First-principles data

compound & symmetry & system & method & remark & result \\
\hline
gaseous InCl2(NH3)⁻ & - & singlet, anion of: amminedichloroindium & ωB97X-D3(BJ) & - & zero-point energy E_ZP 1.052 eV; lowest harmonic vibrational frequency 78 1/cm; maximum harmonic vibrational wavenumber 3651 1/cm \\
gas-phase reaction InH2(OEt) → InH2 + OEt & - & - & a collision-limit estimate on ωB97M(2)//PBE0-D3(BJ) & not checked against measurements & log10 of an upper bound on the high-pressure rate constant in s⁻¹ at 200 °C -18.5; log10 of an upper bound on the high-pressure rate constant in s⁻¹ at 300 °C -12.1; log10 of an upper bound on the high-pressure rate constant in s⁻¹ at 400 °C -7.6 \\
ZnInGaO4 & R3m & Li on Ga's site, ordered model, charge -2, no free-carrier scattering, 1e20 defects/cm³, averaged over directions & r²SCAN + T-matrix and Boltzmann transport & this method missed its lab check on dopants that give free carriers; the defect's scattering is probably a little low; the real, disordered material conducts heat much less well & phonon thermal conductivity k_ph at 300 K for a Casimir length of 20 nm 5.07 W/m-K; phonon thermal conductivity k_ph at 300 K for a Casimir length of 100 nm 8.76 W/m-K; phonon thermal conductivity k_ph at 300 K for a Casimir length of 1000 nm 14.6 W/m-K \\
w-AlN & - & Fe interstitial defect, charge +1, 3 unpaired electrons, no free-carrier scattering, 1e20 defects/cm³, averaged over directions & r²SCAN + T-matrix and Boltzmann transport & this method missed its lab check on dopants that give free carriers; the defect's scattering is probably a little low; leaves out scattering by the defect's spin or reorientation & κ_lat(200 K) 219 W/m-K; κ_lat(400 K) 115 W/m-K; κ_lat(600 K) 81.4 W/m-K \\
insertion Si(CH3)4(g) + SiH2(g) → CH3SiH2Si(CH3)2CH3(g) & - & - & transition-state theory with Eckart tunneling on PBE0-D3(BJ)//ωB97X-D3(BJ) & the same calculation in ωB97M-V missed its lab check on rates; may be far slower at low pressure & log₁₀[k_∞(100 °C)/(cm³ molec⁻¹ s⁻¹)] -16.8; log₁₀[k_∞(200 °C)/(cm³ molec⁻¹ s⁻¹)] -16.1; log₁₀[k_∞(300 °C)/(cm³ molec⁻¹ s⁻¹)] -15.7; log₁₀[k_∞(400 °C)/(cm³ molec⁻¹ s⁻¹)] -15.3 \\
an isolated pair of neutral S and Mn atoms & - & lowest electronic state found, classical scattering by the repulsive part of the potential, by centre-of-mass energy & scalar-relativistic CCSD(T) & not checked against measurements & σ_MT(E = 100 eV) 3.02 Å²; σ_MT(E = 300 eV) 1.81 Å²; σ_MT(E = 1000 eV) 0.900 Å²; σ_MT(E = 3000 eV) 0.413 Å² \\
aqueous cleavage of the Sn-O bond of Sn(OH)3-OSn(OH)3 (a cluster model of SnO2) by oxalic acid & - & 3 further explicit waters, etchant at 1 mol/L, a path on which the metal first binds the new group & PBE0-D3(BJ)/SMD//B3LYP-D4 & this method missed its lab check; includes the metal's uptake of water; the metal may hold too few waters; forms with a further bridge, which can be much lower, were left out & third-intermediate free energy relative to infinitely separated reactants (non-water ligand added to the metal, bond still intact, T = 25 °C) -137.9 kJ mol⁻¹; relative Gibbs energy of the post-reaction complex (25 °C, separated reactants as zero) -94.8 kJ mol⁻¹ \\
transfer of one nitrogen atom from adsorbed MoO2N to the Mo/N-terminated β-Mo2N(001) surface to leave adsorbed MoO2 & - & - & harmonic transition-state theory on optB88-vdW//rev-vdW-DF2 & the same calculation in rev-vdW-DF2 missed its lab check on barriers & decadic logarithm of the forward rate coefficient in s⁻¹ at 200 °C 4.4; decadic logarithm of the forward rate coefficient in s⁻¹ at 300 °C 6.0; decadic logarithm of the forward rate coefficient in s⁻¹ at 400 °C 7.0; lg(k_rev/s⁻¹) at 300 °C, site-normalised, unit coverages 1.7 \\
α-Ga2O3 & R-3c & W on Ga's site & r²SCAN with HSE06 band edges & a further charge may be stable & highest stable defect charge state 3 e; lowest stable charge state 0.00 e \\
bare Ag(111) following chlorine adsorption, 3.5 × 10¹⁴ cm⁻² Cl added & - & removal of one surface atom as AgCl(g), 0.86 nm² cell & RPBE//r²SCAN+rVV10 & not checked against measurements; an upper bound & ΔE_rem (minimum over sites found, any ligands supplied by the surface) 1.81 eV \\
indium at the coincidence interface joining the (111) face of copper to the tantalum-terminated (0001) face of trigonal Ta2N & - & one solute atom per 0.72 nm², matched at 13:9 surface cells, rotated by 13.9°, Ta2N strained by -1.2% and -1.2% & RPBE & not checked against measurements; an idealized interface, with no sites tried inside the Ta2N & solute binding energy at the most stable site relative to a substitutional site in bulk Cu, negative if bound -0.32 eV \\
amorphous ternary oxide containing gallium and zinc in a mole ratio of 1 to 1 & - & O atom (bonded to 2 Ga and 1 Zn; 3.84 Å from the defect) at an O vacancy holding two H (charge +2; as one H on metal and a hydroxyl; the missing O was bonded to 2 Ga and 2 Zn; nearest metals Ga at 1.8 Å, Zn at 2.6 Å, Zn at 2.9 Å, Ga at 3.0 Å and Zn at 3.1 Å) & LAK on r²SCAN geometries & such values missed their lab check; a learned potential made the glass & NQCC C_Q for ¹⁷O 6.29 MHz \\